Sr3TaAs3O(001) surface in #62
functional: r2SCAN+rVV10
ionization potential: 4.0 eV

K2C2O4 in #55
functional: r2SCAN-L
mean carbon-13 nuclear shielding: 9 ppm
spread of ¹³C NMR shieldings across sites: 0 ppm

Zn2Al2S5 in #5, temperature: 300, grain: 20, mass of: Al, mass: 65.4
functional: Boltzmann equation in r2SCAN, with Al's mass set to 65.4
direction-averaged κL (20 nm grains, 300 K, r²SCAN phonon BTE, one element's mass changed): 1.87 W/(m·K)

Ca5Pt3 in #140
functional: r2SCAN
ΔEf: -0.8 eV/atom

Tc8Co(211) surface in #139
functional: r2SCAN
work function: 4.6 eV

Al4SnSb2Te in #121
functional: HSE06+D3
calculated band gap: 1.6 eV

HfBi in #63
functional: vdW-DF-cx
atomic volume: 24 Å^3/atom

HgGa2GeAs4 in #121, temperature: 300, mass of: Hg, mass: 112.4
functional: Boltzmann equation in r2SCAN+rVV10, with Hg's mass set to 112.4
orientation-averaged phonon thermal conductivity at 300 K from the Boltzmann transport equation using r²SCAN and a modified mass for one element: 7.25 W/(m·K)
phonon thermal conductivity κph in the highest-κ direction at 300 K, from the Boltzmann equation with r2SCAN and a modified mass for one element: 7.49 W/(m·K)
r2SCAN BTE phonon thermal conductivity κph in the direction of poorest heat conduction at 300 K, with one element assigned a different mass: 6.77 W/(m·K)
lattice thermal conductivity anisotropy κ_max/κ_min at 300 K with one element's mass changed (BTE, r2SCAN): 1.11
direction-averaged κL at 300 K without isotope scattering (r2SCAN phonon BTE, modified atomic mass for one element): 7.32 W/(m·K)
mean fractional linewidth ⟨Γ/ω⟩ at T = 300 K from the phonon BTE (r2SCAN, one element assigned a different mass): 1.24 %

Dy3CrO6 in #148
functional: Boltzmann equation in r2SCAN
remark: without scattering by spins
ratio of κL in the most conductive direction to that in the least conductive at 300 K (Boltzmann transport, r²SCAN): 1.24
minimum principal component of κph(300 K) from the BTE at the r²SCAN level: 10.43 W/(m·K)
mean κ_lat at T = 300 K obtained by solving the phonon Boltzmann equation with r2SCAN force constants: 12.11 W/(m·K)
r2SCAN orientationally averaged lattice thermal conductivity κ_lat for 20 nm grains at 300 K: 2.72 W/(m·K)

TaCo2B2(103) surface in #139, treated as non-magnetic
functional: r2SCAN
work function: 4.7 eV

ScNi8P2(010) surface in #12, treated as non-magnetic
functional: r2SCAN
E_surf: 2.1 J/m2

Chevrel-phase SmMo6S8(21-31) surface
functional: r2SCAN
remark: perhaps lowered by a distortion
E_surf: 0.7 J/m2